DFT results

zircon (ZrSiO₄); evGW0 from r2SCAN; minimum vertical QP gap in eigenvalue-only self-consistent GW with fixed W (evGW0): 7.95 eV
mercury zinc sulfide (Hg₃ZnS₄) in P-43m; evGW0 from r2SCAN; minimum vertical QP gap in eigenvalue-only self-consistent GW with fixed W (evGW0): 1.02 eV
lithium strontium tin selenide (Li₂SrSnSe₄) in I-42m; evGW0 from r2SCAN; minimum vertical QP gap in eigenvalue-only self-consistent GW with fixed W (evGW0): 3.48 eV